crystal	symmetry	measured	functional	K_R (300 K, r2SCAN+U) [GPa]
V2O3	C2/c	V2O3 (α-Al2O3 type (trigonal), R-3c): bulk modulus 167.82 GPa (single crystal, 298 K, isothermal, Hill average, ultrasonic pulse)	r2SCAN+U, Reuss's bound at 300 K	208.2
BaGd₂NiO₅	Immm, no. 71	-	r2SCAN+U, Reuss's bound at 300 K	133.2
Bi₂FeGaO₆	P1, no. 1	-	r2SCAN+U, Reuss's bound at 300 K	75.6
NiGeO3	R-3	-	r2SCAN+U, Reuss's bound at 300 K	204.4
Mg₂CoV₂O₈	Cmce, no. 64	-	r2SCAN+U, Reuss's bound at 300 K	119.1
Mg₇NiO₈	P4/mmm, no. 123	-	r2SCAN+U, Reuss's bound at 300 K	163.0